According to r²SCAN on HSE06 geometries, the complex formed by substitutional gold and substitutional carbon in diamond cubic Si [Fd-3m] (charge -1, spin 1, about C3v symmetry, nucleus: Si with 4 Si at 2.35 to 2.37 Å, 3.82 Å from the atom with the most spin, mean of 6 alike) (remark: the isotropic part lacks core polarization) has an isotropic ²⁹Si hyperfine coupling a of -12.2 MHz and an axial ²⁹Si hyperfine coupling b (A∥ = a + 2b) of -1.80 MHz.
At the DD-PBE0 on HSE06 geometries level, a substitutional fluorine impurity at the carbon site in 4H-SiC [P63mc] (4H polytype, charge +2, spin 1/2, on the quasi-cubic site of C, about Cs symmetry, nucleus: Si with 4 C at 1.87 to 1.89 Å, 3.08 Å from the atom with the most spin) (remark: this charge is never the stable one; the isotropic part lacks core polarization) shows an isotropic ²⁹Si hyperfine coupling a of -25.2 MHz and an axial ²⁹Si hyperfine coupling b (A∥ = a + 2b) of -0.67 MHz.